{"formula": "ScPt₅Al₂", "sg": "I4/mmm, no. 139", "xc": "PBEsol", "density [g/cm³]": 15.02, "mean distance to the nearest neighbour [Å]": 2.642, "lattice constant a [Å]": 4.009, "lattice constant c [Å]": 14.78, "mean distance from the Sc site to its 12 nearest neighbours [Å]": 2.853}